a free-standing (101) film of 8 cation layers cut from polar orthorhombic (Pca21) Hf0.5Zr0.5O2, polar axis c, Hf and Zr in alternate planes, with 2 × (F⁻ added on the positive face and O replaced by F on the negative face) per 37 Å² cell
functional: r²SCAN+rVV10
remark: not checked against measurements; it may have no barrier to the lower form; only metastable
mean bond length of F bound to 1 cation (at the polarization's negative face): 1.91 Å
mean Bader charge of F bound to 1 cation (at the polarization's negative face): -0.71 e
mean M–(μ_3-O) bond distance on the face with negative bound charge: 2.12 Å
average Bader charge of O bonded to 3 cations at the negative polar face: -1.31 e

a free-standing (100) film of 4 cation layers cut from polar orthorhombic (Pca21) ZrO2, polar axis c, with 2 × (O replaced by 2 F) on each face per 26 Å² cell
functional: r²SCAN+rVV10
remark: not checked against measurements
mean F–cation distance for F atoms bonded to 1 cation at the surface: 1.90 Å
average atoms-in-molecules (AIM) charge per surface F atom bonded to 1 cation: -0.66 e
mean bond length of surface fluorine with 2 cation neighbours: 2.11 Å
average Bader charge on surface F atoms bonded to 2 cations: -0.74 e
mean bond length of surface oxygen with 3 cation neighbours: 2.13 Å
average Bader charge on surface O atoms bonded to 3 cations: -1.33 e

substrate-free HfO2 film 8 cation layers thick, cut parallel to the (001) plane of the monoclinic P21/c crystal, 26 Å² surface cell, 2 × (one O swapped for 2 F) on each of the top and bottom faces
functional: r²SCAN+rVV10
remark: not checked against measurements
mean F–cation distance for F atoms bonded to 1 cation at the surface: 1.89 Å
average atoms-in-molecules (AIM) charge per surface F atom bonded to 1 cation: -0.66 e
mean bond length of surface fluorine with 2 cation neighbours: 2.08 Å
average Bader charge on surface F atoms bonded to 2 cations: -0.73 e
mean bond length of surface oxygen with 3 cation neighbours: 2.08 Å
average Bader charge on surface O atoms bonded to 3 cations: -1.30 e